Computed values

Q: What does r2SCAN+U give for Na2Ba6Mn2Ta2O17 (#164)?
A: The average partial charge on sodium by Bader partitioning is 0.87 e, the average partial charge on barium by Bader partitioning is 1.61 e, the average partial charge on manganese by Bader partitioning is 1.94 e, the average partial charge on tantalum by Bader partitioning is 2.93 e and the average partial charge on oxygen by Bader partitioning is -1.24 e.

Q: What does r²SCAN give for CaLaMg14 (#187)?
A: The average partial charge on calcium by Bader partitioning is 1.16 e, the average partial charge on lanthanum by Bader partitioning is -0.97 e and the average partial charge on magnesium by Bader partitioning is -0.01 e.

Q: What does r2SCAN+rVV10 give for C7H8ClN3O4S2 (P21)?
A: The average partial charge on carbon by Bader partitioning is 0.16 e, the average partial charge on hydrogen by Bader partitioning is 0.30 e, the average partial charge on oxygen by Bader partitioning is -1.39 e, the average partial charge on nitrogen by Bader partitioning is -1.38 e, the average partial charge on sulfur by Bader partitioning is 3.21 e and the average partial charge on chlorine by Bader partitioning is -0.20 e.

Q: What does r²SCAN give for SrCdSi (#194)?
A: The average partial charge on strontium by Bader partitioning is 1.41 e, the average partial charge on cadmium by Bader partitioning is -0.25 e and the average partial charge on silicon by Bader partitioning is -1.16 e.